Simulation summary

We ran PBEsol on the scandium gallium phosphide ScGaP (P-62m) and found that its density of states N(E) averaged over approximately EF ± 0.2 eV is 0.388 states/eV per atom.

When the Nb-Mo compound NbMo (Cmmm) (-1% isotropic strain within the (001) plane) is calculated with LDA, the density of states N(E) averaged over approximately EF ± 0.2 eV is 0.576 states/eV per atom, the avg. Fermi velocity vF is 8.281 10⁵ m/s, the energy relative to the unstrained structure is 3.962 meV atom⁻¹ and the average in-plane stress (tensile positive) is -3.690 GPa.

When Hg2AsCl (P3m1) is calculated with PBEsol, the density of states N(E) averaged over approximately EF ± 0.2 eV is 0.172 states/eV per atom.

We ran PBEsol on the tantalum tungsten carbide TaW4C5 (P-6m2) (+4.5% isotropic strain within the (0001) plane) and found that its density of states N(E) averaged over approximately EF ± 0.2 eV is 0.290 states/eV per atom, its energy relative to the unstrained structure is 101.9 meV atom⁻¹ and its average in-plane stress (tensile positive) is 31.80 GPa.

We ran PBEsol on monoclinic Cr3Se4 (C2/m) (+2% uniaxial strain along [010]) and found that its density of states N(E) averaged over approximately EF ± 0.2 eV is 0.344 states/eV per atom, its spin polarisation of the electronic states near the Fermi level is 80.99 % and its largest single-site spin moment (m_max) is 3.244 Bohr magnetons. When unstrained Cr3Se4 (C2/m) is measured, the ordered moment is 4 μB (for Cr, 4.2 K, Cr I site).

We ran PBEsol on PtNi2 (I4/mmm) and found that its density of states N(E) averaged over approximately EF ± 0.2 eV is 1.582 states/eV per atom, its avg. Fermi velocity vF is 2.852 10⁵ m/s, its spin polarisation of the electronic states near the Fermi level is -66.15 %, its largest single-site spin moment (m_max) is 0.679 Bohr magnetons, its orientationally averaged unscreened plasma frequency is 6.815 eV and its intraband plasma energy for polarisation parallel to the basal plane is 6.991 eV.

We ran PBEsol on Fe2CoCu (P2/m) and found that its density of states N(E) averaged over approximately EF ± 0.2 eV is 0.872 states/eV per atom, its avg. Fermi velocity vF is 2.938 10⁵ m/s, its spin polarisation of the electronic states near the Fermi level is -54.00 % and its largest single-site spin moment (m_max) is 2.556 Bohr magnetons.

We ran PBE on TaZrN2 (P3m1) (at 4.5 GPa) and found that its density of states N(E) averaged over approximately EF ± 0.2 eV is 0.715 states/eV per atom and its avg. Fermi velocity vF is 2.902 10⁵ m/s.

When HfMoN2 (P-3m1) is calculated with PW91, the density of states N(E) averaged over approximately EF ± 0.2 eV is 0.269 states/eV per atom and the avg. Fermi velocity vF is 3.892 10⁵ m/s.

When Cu is calculated with r²SCAN+rVV10, the density of states N(E) averaged over approximately EF ± 0.2 eV is 0.282 states/eV per atom, the avg. Fermi velocity vF is 11.53 10⁵ m/s, the G_Hill is 60.18 GPa, the VRH-averaged elastic modulus E is 161.8 GPa, the C11 is 212.4 GPa and the C12 is 154.3 GPa. Experimentally, it has a shear modulus of 46 GPa (fcc), a Young's modulus of 117 GPa (fcc), a C11 of 168.4 GPa (fcc) and a C12 of 121.4 GPa (A1, single crystal, 298 K, adiabatic).

We ran LDA on ordered Sn0.5Ge0.25Si0.25 (Pmm2) (+1% isotropic strain within the (001) plane) (remark: doubtful) and found that its density of states N(E) averaged over approximately EF ± 0.2 eV is 0.067 states/eV per atom.

When In2GaSe2S2 (P3m1) (P = 4 GPa) is calculated with optB88-vdW, the density of states N(E) averaged over approximately EF ± 0.2 eV is 0.451 states/eV per atom.

We ran LAK on the Hf-Y compound Hf2Y (R-3m) and found that its density of states N(E) averaged over approximately EF ± 0.2 eV is 0.910 states/eV per atom and its avg. Fermi velocity vF is 3.268 10⁵ m/s.

We ran LAK on the Ta-Ti-Al compound TaTi2Al6 (C222) (P = 10 GPa) (remark: doubtful: the average over energy may be far from the value at the Fermi level itself, and can even change the other way) and found that its density of states N(E) averaged over approximately EF ± 0.2 eV is 0.939 states/eV per atom.

We ran LDA on TaNbAsP (Imm2) (P = 7.5 GPa) and found that its density of states N(E) averaged over approximately EF ± 0.2 eV is 0.152 states/eV per atom.

We ran r²SCAN+rVV10 on HfMoCN (R3m) and found that its density of states N(E) averaged over approximately EF ± 0.2 eV is 0.372 states/eV per atom and its avg. Fermi velocity vF is 5.403 10⁵ m/s.

We ran rev-vdW-DF2 on Hf3MoC4 (R-3m) (+2.25% biaxial strain in the (0001) plane) and found that its density of states N(E) averaged over approximately EF ± 0.2 eV is 0.212 states/eV per atom.

We ran PBE on the Ti-Cu compound TiCu (Amm2) ([100] axis strained uniaxially by -2%) and found that its density of states N(E) averaged over approximately EF ± 0.2 eV is 1.051 states/eV per atom, its energy relative to the unstrained structure is 2.192 meV atom⁻¹ and its axial stress under uniaxial loading (tensile positive) is -2.274 GPa.

When the Li-Ca-Mg compound LiCa2Mg (Fm-3m) (-1.5% biaxial (001) strain at constant perpendicular cell length) is calculated with PBE, the density of states N(E) averaged over approximately EF ± 0.2 eV is 1.089 states/eV per atom, the avg. Fermi velocity vF is 4.332 10⁵ m/s, the energy relative to the unstrained structure is 2.195 meV atom⁻¹ and the average in-plane stress (tensile positive) is -0.695 GPa.

When the Au-Pd-In compound AuPd3In4 (P3m1) is calculated with vdW-DF-C09, the density of states N(E) averaged over approximately EF ± 0.2 eV is 0.357 states/eV per atom.

We ran PBE on the lead zinc selenide PbZnSe2 (R-3m) (remark: doubtful) and found that its density of states N(E) averaged over approximately EF ± 0.2 eV is 0.051 states/eV per atom.

When VMoN2 (P63/mmc) (on the lattice of MnMoN2) is calculated with PBEsol, the density of states N(E) averaged over approximately EF ± 0.2 eV is 0.426 states/eV per atom.

When PtMoS2Te2 (P3m1) is calculated with rVV10, the density of states N(E) averaged over approximately EF ± 0.2 eV is 0.583 states/eV per atom.

We ran TPSS on ordered In0.75Ga0.25Sb (P3m1) (+4.5% isotropic strain within the (0001) plane) (remark: doubtful) and found that its density of states N(E) averaged over approximately EF ± 0.2 eV is 0.059 states/eV per atom.